First-principles data

crystal; space group; functional; remark; maximum local magnetic moment [μ_B]; saturation magnetic polarisation Js [T]; energy change from FM to the most stable non-FM ordering [meV per magnetic atom]
SrEu(CO₃)₂; R3̄; r2SCAN; the magnetic order is undecided; 6.76; 0.57; 0.0